| compound | system | method | remark | result |
|---|---|---|---|---|
| gas-phase dissociative electron attachment e⁻ + RuCpCl → RuCl + Cp⁻ | - | ωB97M-V//ωB97X-D3(BJ) | not checked against measurements; unsure, as CCSD(T) disagrees | thermochemical reaction threshold ΔE(0 K) 2.45 eV |
| Ti-decorated Σ5 (210)[001] symmetric tilt grain boundary in bcc Mo | occupying Mo lattice sites, 1.13 solutes per nm² | r2SCAN + Landauer transport | this method missed its lab check on pure metals' clean boundaries; the solute hardly binds there; the solute's site lies off the boundary plane; may not be converged | excess specific resistance relative to the clean boundary 0.034 fΩ m²; specific resistance 0.980 fΩ m²; 1 − T̄ (T̄ = mean electron transmission probability) 54.3 %; conductance per area from the Landauer formula 0.5540 ×10¹⁵ S/m² |